r2SCAN+U run on Hf3 In2 O9 in C2 finished: calculated density = 9.05 g/cm³, energy relative to competing phases = 92 meV atom⁻¹